monoclinic HfO2 (space group P21/c), Mo on Hf's site, charge +2, atom: Hf with 7 O at 2.03 to 2.22 Å, 4.0 Å from the defect; r²SCAN; Hf Bader charge q (ground state) 2.67 e; change in Hf Bader charge relative to the perfect crystal 0.02 e